Calculated properties

| Crystal | Symmetry | System | Theory | Remark | Result | experiment |
|---|---|---|---|---|---|---|
| monoclinic Sm₆WMo₅O₁₈ (samarium tungsten molybdenum oxide) | P2₁ | neutral Mo vacancy, Mo-rich limit | r2SCAN+U | - | formation energy 0.33 eV | - |
| monoclinic Hf₂O₃Te | P2₁/c | - | HSE06 | - | theoretical energy gap 1.71 eV | - |
| trigonal Cd₃TeSeS | P3m1 | - | r2SCAN+rVV10 | - | atomic volume 29.2 Å^3/atom | - |
| tetragonal Li₇Ag₃₂AuF₄₀ (lithium silver gold fluoride) | P4 | - | r2SCAN | - | heat of formation -1.47 eV/atom | - |
| (10-11)-oriented rhombohedral TlLa₇GaAl₇O₂₄ surface | R3 | - | r2SCAN | may be polar | surface energy 1.55 J/m2 | - |
| (211)-oriented tetragonal Hg₂SnGeAs₄ surface | I-4 | - | r2SCAN+rVV10 | - | surface energy 0.60 J/m2 | - |
| Ni3Al2 | I4/mmm | (110) surface | r2SCAN | - | H₂O adsorption energy ΔE_ads in the molecular state from r2SCAN -0.56 eV | - |
| Tl2ZnSnS4 | I-42m | - | r2SCAN | - | atomic volume 25.1 Å^3/atom | - |
| Zr12Sn2TcSiO32 | P1 | - | r2SCAN | the magnetic order is undecided | total magnetic moment per atom 0.06 μB per atom | - |
| tetragonal InGaN₂ (indium gallium nitride) | P-4m2 | - | mBJ | - | theoretical offset of the smallest direct gap above Eg from the modified Becke–Johnson (mBJ) potential 0.00 eV | - |
| InGa6TcSi8O28 | P1 | - | r2SCAN | - | crystal density 4.38 g/cc; cohesive energy Ec 5.72 eV/atom | - |
| hexagonal ErNi₄B (erbium nickel boride) | P6/mmm | - | r2SCAN | - | crystal density 9.57 g/cc; formation energy ΔEcp relative to the most competing phases -22 meV atom⁻¹; total DOS at the Fermi energy 0.37 per eV per atom | - |
| orthorhombic Gd₃SiO₅N | Cmc2₁ | - | r2SCAN | - | G 68 GPa; Young modulus 176 GPa | - |
| tetragonal Mg₂PdO₄ (magnesium palladium oxide) | P4₁22 | (110) face | r2SCAN+rVV10 | - | surface energy 1.55 J/m2 | - |
| gamma-MoC | P-6m2 | - | r2SCAN | - | crystal density 8.67 g/cc; formation energy ΔEcp relative to the most competing phases -59 meV atom⁻¹; cohesive energy Ec 6.78 eV/atom; total DOS at the Fermi energy 0.19 per eV per atom | density 8.7 g/cm³ (γ, hexagonal) |
| ScP5O14 | Pnma | - | r2SCAN | - | heat of formation -2.46 eV/atom | - |